DFT results

We ran LDA on Ca<sub>2</sub>LaYGa<sub>4</sub>SiGe<sub>3</sub> (Cm) and found that its electronic density of states near the Fermi level (within about 0.4 eV) is 0.354 states/eV per atom.